First-principles data

formula	system	theory	remark	energy above the polar Pca2_1 film [meV per formula unit]
ZrO<sub>2</sub>, polar orthorhombic Pca21 structure, O sublattice 1.56% vacant with no charge compensation	epitaxially matched to polar-phase (111) at +2% in-plane biaxial strain, oriented to minimize its own energy, Zr<sub>32</sub>O<sub>63</sub> cell	HSE06 on r2SCAN+rVV10 geometries	not checked against measurements	0.0
Ce-doped polar orthorhombic ZrO<sub>2</sub> (Pca2₁) with Ce on 12.5% of cation sites	epitaxially strained to the (001) plane of the polar phase at 0% biaxial strain, in its own lowest-energy orientation, single Zr<sub>28</sub>Ce<sub>4</sub>O<sub>64</sub> SQS	DFT-LDA	not checked against measurements	0.0
polar Pca2₁ phase of Hf<sub>0.5</sub>Zr<sub>0.5</sub>O<sub>2</sub> doped with N on 3.12% of anion sites and compensated by vacancies on 1.56% of O sites	epitaxially strained to the (111) plane of the polar phase at 0% biaxial strain, in its own lowest-energy orientation, single Hf<sub>16</sub>Zr<sub>16</sub>O<sub>61</sub>N<sub>2</sub> SQS	HSE06 on r2SCAN+rVV10 geometries	not checked against measurements	0.0
Sn-substituted HfO<sub>2</sub> with the tetragonal P42/nmc structure and an Sn cation fraction of 6.25%	epitaxially strained to the (111) plane of the polar phase at +2% biaxial strain, in its own lowest-energy orientation, single Hf<sub>30</sub>Sn<sub>2</sub>O<sub>64</sub> SQS	r2SCAN meta-GGA	the same calculation in r2SCAN+rVV10 missed its lab check; the tetragonal cell is distorted, and is tetragonal only on average	42.4
Pca2₁ Hf<sub>0.5</sub>Zr<sub>0.5</sub>O<sub>2</sub> with La on 6.25% and Ta on 6.25% of the cation sites	epitaxially strained to the (001) plane of the polar phase at 0% biaxial strain, in its own lowest-energy orientation, single Hf<sub>14</sub>Zr<sub>14</sub>La<sub>2</sub>Ta<sub>2</sub>O<sub>64</sub> SQS	r2SCAN meta-GGA	not checked against measurements	0.0
antipolar orthorhombic (Pbca) HfO<sub>2</sub> doped with 6.25 cat.% Gd, charge-compensated by oxygen vacancies on 1.56% of the O sites	epitaxially strained to the (111) plane of the polar phase at -1% biaxial strain, in its own lowest-energy orientation, single Hf<sub>30</sub>Gd<sub>2</sub>O<sub>63</sub> SQS	r2SCAN+rVV10	not checked against measurements	-16.1
antipolar orthorhombic (Pbca) ZrO<sub>2</sub> doped with 6.25 cat.% Er, charge-compensated by oxygen vacancies on 1.56% of the O sites	epitaxially strained to the (111) plane of the polar phase at 0% biaxial strain, in its own lowest-energy orientation, single Zr<sub>30</sub>Er<sub>2</sub>O<sub>63</sub> SQS	DFT-LDA	not checked against measurements	-8.7
antipolar orthorhombic (Pbca) Hf<sub>0.5</sub>Zr<sub>0.5</sub>O<sub>2</sub> doped with 3.12 cat.% Ba, charge-compensated by oxygen vacancies on 1.56% of the O sites	epitaxially strained to the (001) plane of the polar phase at +2% biaxial strain, in its own lowest-energy orientation, single Zr<sub>16</sub>Hf<sub>15</sub>BaO<sub>63</sub> SQS	HSE06 on r2SCAN+rVV10 geometries	not checked against measurements	-20.3
monoclinic P21/c HfO<sub>2</sub> with 12.5% cation-site Al doping and 3.12% of O sites vacant for charge compensation	epitaxially strained to the (001) plane of the polar phase at 0% biaxial strain, in its own lowest-energy orientation, single Hf<sub>28</sub>Al<sub>4</sub>O<sub>62</sub> SQS	r2SCAN+rVV10	not checked against measurements; a more distorted form of the stress-free polar phase is lower	-49.7
antipolar orthorhombic (Pbca) Hf0.5Zr0.5O2	clamped to the polar phase's (011) plane at +2% biaxial strain, in its own lowest orientation, one quasi-random Hf16Zr16O64 cell	HSE06 on r2SCAN+rVV10 geometries	not checked against measurements	4.1
antipolar orthorhombic (Pbca) ZrO<sub>2</sub> doped with 6.25 cat.% Ga, charge-compensated by oxygen vacancies on 1.56% of the O sites	epitaxially strained to the (111) plane of the polar phase at +2% biaxial strain, in its own lowest-energy orientation, single Zr<sub>30</sub>Ga<sub>2</sub>O<sub>63</sub> SQS	HSE06 on r2SCAN+rVV10 geometries	not checked against measurements	21.2
polar orthorhombic (Pca21) Hf0.5Zr0.5O2 with Al on 6.25% of the cation sites and Ta on 6.25% of the cation sites	clamped to the polar phase's (001) plane at -2% biaxial strain, in its own lowest orientation, one quasi-random Hf14Zr14Al2Ta2O64 cell	r2SCAN meta-GGA	not checked against measurements	-10.8
Sn:Hf<sub>0.5</sub>Zr<sub>0.5</sub>O<sub>2</sub> in the non-polar Pbcn phase, 6.25% Sn on cation sites	epitaxially strained to the (001) plane of the polar phase at 0% biaxial strain, in its own lowest-energy orientation, single Hf<sub>15</sub>Zr<sub>15</sub>Sn<sub>2</sub>O<sub>64</sub> SQS	r2SCAN meta-GGA	not checked against measurements	41.7
monoclinic P21/c Hf<sub>0.5</sub>Zr<sub>0.5</sub>O<sub>2</sub> with 12.5% cation-site Sc doping and 3.12% of O sites vacant for charge compensation	epitaxially strained to the (111) plane of the polar phase at +2% biaxial strain, in its own lowest-energy orientation, single Hf<sub>14</sub>Zr<sub>14</sub>Sc<sub>4</sub>O<sub>62</sub> SQS	r2SCAN meta-GGA	not checked against measurements; the polar phase is strongly distorted	3.5
tetragonal P42/nmc ZrO<sub>2</sub>	ε<sub>xx</sub> = ε<sub>yy</sub> = -2% referred to the polar phase's (101) plane, this phase's own lowest-energy orientation	DFT (PBEsol)	the same calculation in r2SCAN+rVV10 missed its lab check	23.7
Pca2₁ HfO<sub>2</sub> with 6.25% Er on cation sites, compensated by vacancies on 1.56% of O sites	epitaxially strained to the (001) plane of the polar phase at -2% biaxial strain, in its own lowest-energy orientation, single Hf<sub>30</sub>Er<sub>2</sub>O<sub>63</sub> SQS	DFT-LDA	not checked against measurements	-25.2
tetragonal (P42/nmc) HfO2 with Ti on 12.5% of the cation sites	clamped to the polar phase's (111) plane at -2% biaxial strain, in its own lowest orientation, one quasi-random Hf28Ti4O64 cell	r2SCAN meta-GGA	the same calculation in r2SCAN+rVV10 missed its lab check; the tetragonal cell is distorted, and is tetragonal only on average	7.1
HfO<sub>2</sub>:Y,Nb (6.25 and 6.25 cat%, respectively) in the monoclinic P21/c phase	epitaxially strained to the (001) plane of the polar phase at -2% biaxial strain, in its own lowest-energy orientation, single Hf<sub>28</sub>Y<sub>2</sub>Nb<sub>2</sub>O<sub>64</sub> SQS	DFT (PBEsol)	not checked against measurements	-43.3
Pca2₁ ZrO<sub>2</sub> with 6.25% Mg on cation sites, compensated by vacancies on 3.12% of O sites	epitaxially strained to the (111) plane of the polar phase at 0% biaxial strain, in its own lowest-energy orientation, single Zr<sub>30</sub>Mg<sub>2</sub>O<sub>62</sub> SQS	r2SCAN+rVV10	not checked against measurements	-1.3
Pca2₁ HfO<sub>2</sub> with 6.25% Sc on cation sites, compensated by vacancies on 1.56% of O sites	epitaxially strained to the (111) plane of the polar phase at +1% biaxial strain, in its own lowest-energy orientation, single Hf<sub>30</sub>Sc<sub>2</sub>O<sub>63</sub> SQS	r2SCAN+rVV10	not checked against measurements	0.0
Pca2₁ HfO<sub>2</sub> with Al on 6.25% and Ta on 6.25% of the cation sites	epitaxially strained to the (001) plane of the polar phase at 0% biaxial strain, in its own lowest-energy orientation, single Hf<sub>28</sub>Al<sub>2</sub>Ta<sub>2</sub>O<sub>64</sub> SQS	DFT-LDA	not checked against measurements	0.0
Pca2₁ Hf<sub>0.5</sub>Zr<sub>0.5</sub>O<sub>2</sub> with 12.5% Y on cation sites, compensated by vacancies on 3.12% of O sites	epitaxially strained to the (001) plane of the polar phase at 0% biaxial strain, in its own lowest-energy orientation, single Hf<sub>14</sub>Zr<sub>14</sub>Y<sub>4</sub>O<sub>62</sub> SQS	HSE06 on r2SCAN+rVV10 geometries	not checked against measurements	0.0
Ca-doped tetragonal (P42/nmc) Hf<sub>0.5</sub>Zr<sub>0.5</sub>O<sub>2</sub> with Ca on 6.25% of cation sites and compensating vacancies on 3.12% of O sites	epitaxially strained to the (001) plane of the polar phase at +2% biaxial strain, in its own lowest-energy orientation, single Hf<sub>15</sub>Zr<sub>15</sub>Ca<sub>2</sub>O<sub>62</sub> SQS	DFT-LDA	the same calculation in r2SCAN+rVV10 missed its lab check; the tetragonal cell is distorted, and is tetragonal only on average	-3.8
antipolar orthorhombic (Pbca) ZrO<sub>2</sub> doped with 12.5 cat.% La, charge-compensated by oxygen vacancies on 3.12% of the O sites	epitaxially strained to the (111) plane of the polar phase at 0% biaxial strain, in its own lowest-energy orientation, single Zr<sub>28</sub>La<sub>4</sub>O<sub>62</sub> SQS	HSE06 on r2SCAN+rVV10 geometries	not checked against measurements; the polar phase is strongly distorted	6.2
La-Ta co-doped Pbcn HfO<sub>2</sub> (6.25 cat.% La, 6.25 cat.% Ta)	epitaxially strained to the (001) plane of the polar phase at -2% biaxial strain, in its own lowest-energy orientation, single Hf<sub>28</sub>La<sub>2</sub>Ta<sub>2</sub>O<sub>64</sub> SQS	DFT (PBEsol)	not checked against measurements	13.2